{"compound": "intermetallic MoCu", "space_group": "Pmma, #51", "method": "TM", "E_f [eV per atom]": 0.25}
{"compound": "intermetallic BaMg5Ga2", "space_group": "Immm, #71", "method": "rMS-RPBEl", "remark": "doubtful: it includes the strain energy of another functional's geometry", "E_f [eV per atom]": -0.22}